Simulation summary

HSE predicts that the (001) surface of Sr2TaN3 (C2/c) (18.7 Å film) has a calculated band-gap energy of 2.8 eV.

rev-vdW-DF2 gives a substitutional Sn impurity at the Al site (Sn_{Al}) in AuAl (P-31m) (1 out of 18) (remark: doubtful: it includes the strain energy of another functional's geometry) a substitution energy E_sub of 1.3 eV.

HSE gives CaIrGa4 (Pmma) a calculated band-gap energy of 0.0 eV.

r²SCAN predicts that the (10-10) surface of Y2SiSe (R-3m) (7.0 Å film) has an average nearest-neighbor distance of 2.795 Å, a height difference between the highest and lowest nuclei in the film of 7.000 Å and a closest atom–atom distance of 2.661 Å.

HSEsol predicts that WMoO6 (Pm) (remark: doubtful) has a directionally averaged hole effective mass (harmonic mean) of 1.609 m_e.

HSE predicts that the (001) surface of PoSe3 (Im-3m) (11.7 Å film) (remark: doubtful) has a work function of 5.2 eV.

GGA-PBEsol predicts that the (110) surface of Gd2AgZn (P4/mmm) (t_film = 5.1 Å) has an average DOS within approximately ±0.2 eV of the Fermi level of 1.898 states/eV per atom, a spin polarisation near the Fermi level of -15.40 % and a maximum spin magnetic moment on a single atom of 7.074 μB.

TASK gives Cr substituting for Nb in Ba3SrNb2O9 (P-3m1) (1 in 4) a calculated E_gap (HOMO-LUMO) of 0.266 eV.

r²SCAN predicts that the (10-10) surface of GaAl2C (P63/mmc) (t_film = 5.3 Å) has an average nearest-neighbor distance of 2.172 Å, a height difference between the highest and lowest nuclei in the film of 6.463 Å and a closest atom–atom distance of 1.992 Å.

r²SCAN gives the (10-10) surface of Cd2ZnS3 (P63mc) (6.9 Å film) a valence band maximum below the vacuum level of 6.1 eV.

LDA gives TiPt2Al4 (R-3m) an average DOS within approximately ±0.2 eV of the Fermi level of 0.686 states/eV per atom, a spin polarisation near the Fermi level of 27.60 % and a maximum spin magnetic moment on a single atom of 0.348 μB.

r²SCAN gives the (11-20) surface of KCrOsO6 (P312) (t_film = 10.2 Å) (remark: not the ground state) an average nearest-neighbor distance of 1.883 Å, a height difference between the highest and lowest nuclei in the film of 10.24 Å and a closest atom–atom distance of 1.560 Å.

LDA predicts that the (10-10) surface of YAu4Zn3 (R-3m) (t_film = 6.4 Å) (remark: doubtful: it includes the strain energy of another functional's geometry) has a surface formation energy of 1.4 J m-2.

GGA-PBEsol gives RuRh4Al5 (P4/mmm) an average DOS within approximately ±0.2 eV of the Fermi level of 0.227 states/eV per atom, a GH of 119.6 GPa, a Young's modulus (Voigt–Reuss–Hill average) of 302.4 GPa, an elastic stiffness constant C11 of 367.1 GPa, an elastic stiffness constant C12 of 139.9 GPa and an elastic stiffness constant C13 of 133.7 GPa.

r2SCAN+SOC gives the (001) surface of RuBiAs (P21/c) (t_film = 9.0 Å) (remark: doubtful: it includes the strain energy of another functional's geometry) a surface formation energy of 1.0 J m-2.

HSE gives Al4PAsSb2 (P3m1) a calculated direct band gap of 0.998 eV.

HSE gives the (100) surface of Au8In (C2/m) (t_film = 17.2 Å) a calculated band-gap energy of 0.0 eV.

r2SCAN+SOC gives ScPt2Zn2Ga2 (R-3m) an average DOS within approximately ±0.2 eV of the Fermi level of 0.423 states/eV per atom.

PET-OMat-S (machine-learned potential) gives CoPt4Ni (P4/mmm) a mean atomic volume of 14 Å3/atom.

r²SCAN predicts that a neutral Au-on-Ag antisite in Pd2AuAgSn4 (P2/m) (32-atom cell, from the pure elements) has a formation energy of -0.5 eV.

HSEsol predicts that the (001) surface of Ta2Nb9 (C2/m) (t_film = 12.4 Å) has a calculated band-gap energy of 0.0 eV.

SevenNet-0+D3(BJ) (machine-learned potential) predicts that the (110) surface of CaAgF4 (I41/a) (t_film = 8.1 Å) (remark: doubtful: the cells may differ in a second way, such as a distortion that only some of them made, so their differences needn't come from the stated change) has a surface formation energy of 0.5 J m-2.

r²SCAN predicts that a substitutional P impurity at the C site (P_{C}) in HfW2C2 (R-3m) (1 out of 14) has an average DOS within approximately ±0.4 eV of the Fermi level of 0.410 states/eV per atom.

PET-OMAD-S (machine-learned potential) predicts that the (11-20) surface of Ca2SnTe3 (P-3m1) (t_film = 6.7 Å) has a surface formation energy of 0.6 J m-2.